{"compound": "CaIrLa2(11-20) surface", "space_group": "R-3m", "system": "thickness t = 6.2 Å", "method": "optB88-vdW", "remark": "doubtful: it includes the strain energy of another functional's geometry", "surface energy per unit area [J m⁻²]": 1.04}
{"compound": "O6SnTa2(010) surface", "space_group": "C2/m", "system": "thickness t = 7.7 Å", "method": "GGA-PBEsol", "surface energy per unit area [J m⁻²]": 0.62}
{"compound": "CoHfInNi(110) surface", "space_group": "F-43m", "system": "thickness t = 4.4 Å", "method": "r²SCAN", "remark": "doubtful", "surface energy per unit area [J m⁻²]": 1.83}
{"compound": "Ca4Mg(110) surface", "space_group": "I4/m", "system": "thickness t = 13.6 Å", "method": "MEAM (force field)", "surface energy per unit area [J m⁻²]": 0.40}